First-principles data

At the rev-vdW-DF2 level, the (1 1 0) surface of α-BW (5.5 Å thick layer) shows a mean density of states in a window of roughly ±0.4 eV centred on E$_{F}$ of 0.455 states/eV per atom.
According to PBE, the (11$\bar{2}$0) surface of AlC$_{2}$V (space group R3m) (6.5 Å thick layer) has an EA of 3.85 eV.